{"formula": "Au6PdSn", "sg": "P-6m2, No. 187", "xc": "r²SCAN", "remark": "metallic, and in good metals electrons carry most of the heat", "ratio of bulk to shear moduli (K/G)": 6.99, "longitudinal acoustic velocity [km/s]": 3.16, "S-wave velocity VS [km/s]": 1.10, "average speed of sound [km/s]": 1.25, "characteristic Debye temperature Θ [K]": 142, "minimum lattice contribution to the thermal conductivity [W/(m K)]": 0.44}
{"formula": "CrGaO6Pd", "sg": "P42nm, No. 102", "xc": "r²SCAN", "elastic constant C11 [GPa]": 280, "elastic constant C12 [GPa]": 218, "elastic constant C13 [GPa]": 161, "elastic constant C33 [GPa]": 483, "elastic constant C44 [GPa]": 115, "elastic constant C66 [GPa]": 206}